Calculated properties

formula  symmetry  system  functional  result
rhombohedral SbSiTe3  No. 148  temperature: 300, carriers: holes, doping: 19  r²SCAN  AMSET-calculated p-type mobility at 300 K along the axis with the second-highest mobility 25 cm²/Vs; Fröhlich scattering fraction for holes in the impurity-free crystal at 300 K 91 %; polar optical phonon scattering rate of holes in the pure crystal at 300 K 74.8 per ps; AMSET carrier mobility at a p-type doping level of 10¹⁹ cm⁻³ and T = 300 K 53 cm²/Vs; electrical conductivity σ computed with AMSET for 10¹⁹ cm⁻³ hole doping at 300 K 85 S/cm; hole deformation potential 3.2 eV
monoclinic InSb2S4I  No. 12  temperature: 300, carriers: holes, doping: 19  r²SCAN  AMSET-calculated p-type mobility at 300 K along the axis with the second-highest mobility 5 cm²/Vs; Fröhlich scattering fraction for holes in the impurity-free crystal at 300 K 97 %; polar optical phonon scattering rate of holes in the pure crystal at 300 K 203.3 per ps; AMSET carrier mobility at a p-type doping level of 10¹⁹ cm⁻³ and T = 300 K 8 cm²/Vs; electrical conductivity σ computed with AMSET for 10¹⁹ cm⁻³ hole doping at 300 K 13 S/cm; AMSET best-axis power factor S²σ at optimal hole doping at 300 K 19.5 μW/(cm K²)